At the r2SCAN meta-GGA level, the (010) surface plane of Cs$_{2}$Te$_{2}$ (space group No. 55) shows a γ$_{surf}$ of 0.13 J m-2.

According to a photodiode's simulation (drift-diffusion from r²SCAN and HSE06, with an input set by hand), ordered Ge$_{0.5}$Si$_{0.5}$O$_{2}$ (space group No. 152) (wavelength: 193, thickness: 2000, diameter: 80, bias: 5, gap: HSE06, bands: semilocal, hole mobility: 0.7, shift: -0.81) (remark: with an input set by hand) has a photodiode 3 dB bandwidth of 0.13 GHz, a QE at 193 nm of 63 %, a bandwidth-efficiency product (BEP) of 0.08 GHz and a photodiode saturation current density of 26.4 A/cm².

At the r2SCAN meta-GGA level, the (100) surface plane of ordered Mg$_{0.2}$Hg$_{0.8}$S (space group No. 119) shows a γ$_{surf}$ of 0.33 J m-2.

According to r2SCAN meta-GGA, Y$_{2}$CH$_{2}$ (space group No. 164) has a hyperbolic bandwidth of 0.00 eV, a chroma of 11, a color coordinate L* of 61, an a* value of 4, a CIELAB b* of 10 and a total solar absorptance of a smooth, flat surface of 69 %.

At the r2SCAN meta-GGA level, AlCuTe$_{4}$Zn$_{2}$ (space group No. 121) shows an average volume per atom of 28.0 Å³ per atom.

According to r2SCAN meta-GGA, LaO$_{11}$Sr$_{2}$Ta$_{3}$ (space group No. 71) has a modulus of rigidity of 73 GPa and a Young's modulus E of 185 GPa.

According to r2SCAN meta-GGA, N$_{2}$STm$_{3}$ (space group No. 164) has a bulk modulus K of 152 GPa.

According to HSE06 hybrid DFT, F$_{4}$LiV (space group No. 14) has a calculated minimum direct band gap of 3.58 eV.

According to r2SCAN meta-GGA, the (110) surface of HfGe (space group Pnma) has a γ$_{surf}$ of 1.46 J m-2.

According to r2SCAN meta-GGA, Al$_{3}$Ge$_{3}$Y (space group No. 36) has an E$_{form}$ of -0.35 eV atom⁻¹.

According to r2SCAN meta-GGA, the (11$\bar{1}$) surface plane of OSc$_{5}$ (space group No. 15) has a γ$_{surf}$ of 1.31 J m-2.

At the r2SCAN meta-GGA level, Be$_{2}$Ni (space group No. 139) shows a bulk modulus K of 168 GPa.